Nb2IrCo3 [R-3m] was studied in r²SCAN+rVV10, where its atomic volume equals 13.2 Å³ per atom.
Cu2Bi2O2SSe [P4mm] (-2.4% uniaxial strain along [001]) was studied in MACE-MPA-0+D3(BJ) (machine-learned potential) (remark: without LO-TO splitting), where its ω_max(Γ) equals 411 cm⁻¹.
Within PET-MAD-S 1.6 (machine-learned potential), Zr4C3N [P4/mmm] is found to have a C44 of 140.8 GPa, an isotropic Poisson ratio (VRH) of 0.203, a polycrystalline longitudinal elastic wave velocity v_l of 7.959 km s⁻¹, a transverse sound velocity v_t of the polycrystalline aggregate of 4.856 km s⁻¹ and a θ_D from elastic constants of 681.0 K.
Ba2SrW2O9 [R-3m] was studied in r²SCAN, where its CBM effective mass equals 0.97 m0.
Within r²SCAN, Ba4PbO5 [I4] (+2% biaxial strain in the (001) plane) is found to have an out-of-plane strain normal to (001) of -1.386 %.
Within r²SCAN, MgPd5 [Cmmm] (biaxially strained by +2.4% in the (001) plane) (remark: without LO-TO splitting) is found to have an ω_max(Γ) of 257 cm⁻¹.
Within HSE, LiGaSSe [I212121] is found to have a calculated VBM–CBM gap of 3.66 eV.
Cs2Ac2Se3S [Pm] was studied in PET-OMat-S (machine-learned potential), where its atomic volume equals 38.4 Å³ per atom.
Within HSE, Ba2SnO4 [Pbam] is found to have a ΔE_f of -2.26 eV/atom.
Within GGA-PBEsol, Ti3Nb3Pt2 [Pmm2] is found to have a B_0 of 202 GPa.
Ti2Co2Cu [Immm] (lattice parameters set to Ti2Co2Al values) was studied in HSE, where its calculated VBM–CBM gap equals 0.00 eV.
Within HSE, calcium titanate-type MgAl2O4 (uniaxially strained by +1.5% along [100]) is found to have a calculated VBM–CBM gap of 7.00 eV.
Within GGA-PBEsol, Ca2RhCuGa [Imm2] (at a pressure of 1.5 GPa) is found to have an average DOS within approximately ±0.2 eV of the Fermi level of 0.511 states/eV per atom.
Within r²SCAN, Ba4P2ClBr [P2/m] (remark: without LO-TO splitting) is found to have an ω_max(Γ) of 235 cm⁻¹.
Within GGA-PBEsol, Ca2AgZn [P4/mmm] is found to have a C33 of 56.86 GPa, a C44 of 26.44 GPa, a Drude ħω_p (rms average over x, y and z) of 5.907 eV, an intraband plasma frequency ω_p (E ∥ ab) of 5.979 eV, a Drude plasma energy ħω_p along the c axis of 5.761 eV and a direction-averaged ρλ of 9.970 10⁻¹⁶ Ω m².
Within HSE, MgAg2SnSe3Te [Cm] is found to have a CBM effective mass of 0.13 m0.
Mo2CoB2 [Immm] (+0.5% biaxial strain in the (001) plane) was studied in PET-OMAD-S (machine-learned potential), where its strain energy equals 0.809 meV atom⁻¹ and its mean in-plane normal stress in the tension-positive convention equals 2.571 GPa.
Within WC, Na2InAlSe4 [I-4] (remark: doubtful: it relaxed to a cell whose proportions differ from the given one's by over 8%; without LO-TO splitting) is found to have an ω_max(Γ) of 372 cm⁻¹.
Within optB88-vdW, CoB [P63/mmc] (on the lattice of IrB) is found to have a magnetic moment of 0.00 μ_B/atom.
PdAuIn4 [P4/mmm] was studied in DFT-LDA (remark: doubtful: it includes the strain energy of another functional's geometry), where its ΔE_f equals -0.36 eV/atom.
Within revTPSS, TiSi4C5 [I-4] (biaxially strained by +2.4% in the (001) plane) is found to have an atomic volume of 11.1 Å³ per atom.
Within GGA-PBEsol, Ti6Nb3NiPd2 [Cmmm] (+2.25% shear, axes [100] and [001]) (remark: without LO-TO splitting) is found to have an ω_max(Γ) of 272 cm⁻¹.
InGa3P4 [P3m1] (biaxially strained by -2.4% in the (10-10) plane) was studied in HSE, where its calculated direct gap E_g,dir equals 1.422 eV, its strain energy equals 14.29 meV atom⁻¹ and its mean in-plane normal stress in the tension-positive convention equals -4.512 GPa.
Experimentally, MgSe (P63mc) has a = 4.145, c = 6.723 Å (hexagonal). Experimentally, MgSe (rock salt, Fm-3m) has a density of 4.21 g/cm³. wurtzite MgSe [P63mc] was studied in r²SCAN, where its mass density equals 3.274 g/cm³, its mean NN distance equals 2.570 angstrom, its unit-cell edge length a equals 4.216 angstrom, its lattice parameter c equals 6.805 angstrom and its shortest interatomic distance involving Mg equals 2.570 angstrom.
SrMgAsI [R-3m] was studied in rVV10, where its C13 equals 13.38 GPa, its C33 equals 38.23 GPa, its C44 equals 10.48 GPa and its isotropic Poisson ratio (VRH) equals 0.263.
WMnFeAl [F-43m] (-1% biaxial strain in the (001) plane) was studied in HSE (remark: without LO-TO splitting), where its ω_max(Γ) equals 379 cm⁻¹.
Mg4SSe2Te [Pmm2] was studied in WC, where its θ_D from elastic constants equals 231.1 K.
VCoGe [F-43m] was studied in HSE, where its CBM effective mass equals 1.60 m0.
Hg2STe [R3m] was studied in r²SCAN (remark: without LO-TO splitting), where its ω_max(Γ) equals 235 cm⁻¹.
Within PET-OMat-S (machine-learned potential), Cd3Zn3S4Te2 [P3m1] is found to have a B_0 of 50 GPa.
Ca2Ge4AsP3 [Pm] (+6.75% shear, axes [010] and [001]) was studied in DFT-LDA, where its average DOS within approximately ±0.2 eV of the Fermi level equals 0.086 states/eV per atom, its strain energy equals 20.97 meV atom⁻¹ and its shear component of the stress tensor equals 4.928 GPa.
InPS3 [Cmc21] was studied in HSE06+D3(BJ), where its CBM effective mass equals 0.33 m0.